## hydroxylated anatase TiO2(001), with 4.7 terminal OH per nm², recoil ejection of O from the surface, kick along the outward normal to the O atom, which has 2 O-Ti bonds to the surface and lies 1.62 Å below the highest atom, 1.28 nm² cell at 0 K, one trajectory after a recoil of 10.4 eV
r2SCAN molecular dynamics results
kinetic energy of the O along the normal (at 4.92 fs): 8.93 eV
kinetic energy of the O along the normal (at 10.56 fs): 5.79 eV
kinetic energy of the O along the normal (at 16.55 fs): 3.39 eV
kinetic energy of the O along the normal (at 25.43 fs): 2.01 eV
kinetic energy of the O along the normal (at 37.43 fs): 1.13 eV
kinetic energy of the O along the normal (at 52.43 fs): 0.73 eV

## w-aluminum nitride, Ta_Al defect, q = +1, spin 1/2, defects at 1×10²⁶ m⁻³, phonon-electron scattering omitted, mean over crystal directions
PBEsol (partly with r2SCAN force constants) + T-matrix and Boltzmann transport results
remark: the same calculation in r2SCAN missed its lab check on dopants that give free carriers; the defect's scattering is probably a little low; leaves out scattering by the defect's spin or reorientation; from a small supercell, whose images affect the defect strongly; the force constants are rough; sensitive to a small gap between the defect's levels
reduction of the lattice thermal conductivity at 300 K: 70 %
added thermal resistivity at 300 K: 7.4 m K/kW

## La3Rh4Ge4 (Immm), r2SCAN structure, axes a < b < c
r2SCAN + SOC results
mean Fermi velocity: 3.72 ×10⁵ m/s

## wurtzite gallium(III) nitride, nearest-neighbor Zn_Ga–Zn_Ga pair, charge -1, spin 1/2, about Cs symmetry, nucleus: Zn with 4 N at 1.99 to 2.06 Å, part of the defect, 2.06 Å from the atom with the most spin, mean of 2 alike
hybrid DFT (HSE06) results
quadrupole coupling eQVzz/h of ⁶⁷Zn: 24.7 MHz
field-gradient asymmetry η: 0.52
net spin on the atom (in its Voronoi cell): 0.036 electrons
net s spin on the atom (in its PAW sphere): -0.008 electrons
net p spin on the atom (in its PAW sphere): 0.013 electrons
net d spin on the atom (in its PAW sphere): 0.035 electrons

## C on O's site with added H near the interface of amorphous SiO2 on β-Ga2O3(-201), 3.2 Å on the β-Ga₂O₃ side of interface 1
hybrid DFT (HSE06) results
remark: one site in one model; this method missed its lab check
isotropic C-13 hyperfine coupling of the atom with the most spin (charge state +4): 62.8 MHz

## extra hydrogen atom in an interstitial position near the SiO₂/SiC(11-20) boundary (4H polytype), d = 1.8 Å from interface 1 into a-SiO₂, bonding: 1 O (q = +1), 1 O (q = -1)
DFT (r2SCAN) results
remark: one site in one model; its rebonding leaves an atom further out short of a bond; the defect moves or rebonds away from this site; the H stays a proton, with its electrons on the stack's own atoms; its depth differs with its charge; the same calculation in HSE06 missed its lab check
effective correlation energy U (charge 0): -0.56 eV

## Si(100)-2×1 surface with one OH and one H per dimer and all OH groups aligned on one side of the row, reaction O-H* + O-Zr(C5H5)(NMe2)2* → (O)2Zr(C5H5)(NMe2)* + HNMe2 (later ligand exchange; following O-H* + ZrCp(NMe2)3 → O-Zr(C5H5)(NMe2)2* + HNMe2; the grafted Zr is bonded to one O of the surface), cell area 1.18 nm²
HSE06-D3(BJ)//r2SCAN+rVV10 with a ωB97M-V cluster correction results
remark: not checked against measurements; may be largely strain
reaction energy (to the separated products): -0.05 eV
reaction energy (to the adsorbed products, before desorption): -0.67 eV
desorption energy of the gaseous product: 0.62 eV

## clean (111) surface of iridium, band of the bend of CH bonded to two C, Ir and Pt (mixed with the rock of CH2 bonded to C and Ir; the 5th highest in wavenumber of 5 such; 3 modes per cell) at the reacting site after the step Pt(MeCp)Me3 → C9H15Pt* + H* (Pt(MeCp)Me3 dissociates at a C-H bond of the ring's methyl), 1.0 nm² surface cell
r2SCAN+rVV10 results
remark: not checked against measurements; the product may have lower forms
infrared intensity (per cell, field normal to the surface): 22 km/mol

## Gd-doped polar orthorhombic HfO₂ (Pca2₁) with Gd on 12.5% of cation sites and charge-compensating vacancies on 3.12% of O sites, biaxially strained (+2%) (001) film, single Hf₂₈Gd₄O₆₂ SQS, coherent polarization reversal by exchange of the polar and nonpolar spacer layers
DFT (PBEsol) results
remark: the same calculation in r2SCAN+rVV10 missed its lab check; real films switch at far lower fields
intrinsic coercive field from the path's steepest slope (forward): 32.6 MV/cm
intrinsic coercive field from the path's steepest slope (backward): 5.6 MV/cm

## amorphous phase of In-Ga-Zn-O with 1:4:1 cation stoichiometry, O atom (neighbours Zn at 1.94 Å (which has 4 O), Zn at 1.95 Å (5 O), Ga at 1.97 Å (5 O), In at 2.50 Å (4 O); 3.4 Å from the defect) at an O vacancy holding one H (charge -1; as H on metal; the missing O was bonded to 1 In, 1 Ga and 1 Zn; nearest metals Ga at 1.5 Å, In at 1.8 Å, Zn at 2.3 Å, In at 3.4 Å and Ga at 3.6 Å)
LAK ΔSCF on r2SCAN geometries results
remark: not checked against measurements; a learned potential made the glass; metals trap two of the electrons, and in HSE06 such forms are almost never as stable as charge +1; without the cell's charged background, about 0.2 eV higher per unit of positive charge
core-level O 1s binding-energy shift (relative to its element's mean in the defect-free film): -0.81 eV

## amorphous SiO₂ with a surface OH density of 4.1 nm⁻², reaction O-H* + O-Ga(NMe2)2* → (O)2Ga(NMe2)* + HNMe2 (later ligand exchange; following O-H* + Ga(NMe2)3 → O-Ga(NMe2)2* + HNMe2; the grafted Ga is bonded to one O and one OH of the surface), cell area 1.45 nm²
r2SCAN+rVV10 results
remark: one patch of a glass that a learned potential made; the starting surface has a lower form
highest occupied level of the slab (after the step, with any gaseous product gone, relative to vacuum): -6.31 eV
lowest unoccupied level of the slab (after the step, with any gaseous product gone, relative to vacuum): -2.35 eV
change in the cell's outward dipole (after the step, with any gaseous product gone, from the surface before the step): 0.59 e Å

## AlAs (F-43m), C on As's site at the As core of the 90° Shockley partial, Burgers vector 1/6⟨112⟩, line along ⟨110⟩, glide plane (111), core structure: glide set, with the double-period reconstruction, one defect per 16.1 Å of line
DFT (r2SCAN) results
distance from C to its nearest atom (at the core, charge -1): 1.96 Å
Löwdin charge of C (at the core, charge -1): -1.09 e
distance of its best site from the core's centre (charge -1): 4.3 Å
excess Voronoi volume of its best site in the clean core (charge -1): -6.1 %

## monoclinic zirconium dioxide (P2₁/c), nearest-neighbor Y_Zr–La_Zr pair, lowest-energy configuration for each charge state
DD-r2SCAN results
remark: not checked against measurements
lowest principal value of the elastic dipole (positive if it expands the crystal) (charge 0): 17.9 eV
middle principal value of the elastic dipole (positive if it expands the crystal) (charge 0): 25.4 eV
highest principal value of the elastic dipole (positive if it expands the crystal) (charge 0): 33.0 eV

## the aqueous cleavage of the Ti-N bond of TiF3-NH2 (a cluster model of the oxidised surface of a nitride of Ti) by H3PO4, 3 further explicit waters, etchant at 1 mol/L, a path on which the metal first binds the new group
r2SCAN-D4/SMD//B3LYP-D4 results
remark: this method missed its lab check; includes the metal's uptake of water; the metal may hold too few waters
Gibbs energy of the product complex relative to the separated reactants (25 °C): -149.8 kJ/mol

## gas-phase ligand exchange between RhCl(PF₃)₂ and SiH(CH₃)₃ to form RhH(PF₃)₂ and SiCl(CH₃)₃
r2SCAN-D4//ωB97X-D3(BJ) results
remark: not checked against measurements
reaction enthalpy at 298 K: -8.7 kJ/mol

## H₃PO₄(aq) + Ge(OH)₂(GeH₃)(OGeH₃)(aq) → P(O)(OH)₂(OGe(OH)₂(GeH₃))(aq) + GeH₃(OH)(aq), purely implicit solvation in pure water, undissociated molecules at 1 M
LC-ωPBE-D3(BJ)/SMD//B3LYP-D4 results
remark: checked against only a few measurements
Gibbs energy of reaction at 25 °C: -11.0 kJ/mol